First-principles data

| compound | symmetry | functional | formation energy per atom [eV per atom] |
|---|---|---|---|
| Ag<sub>4</sub>MnO<sub>3</sub>S | P1 | r²SCAN+rVV10 | -0.9 |
| K<sub>2</sub>TiO<sub>2</sub>S | Cmcm | r²SCAN+rVV10 | -2.4 |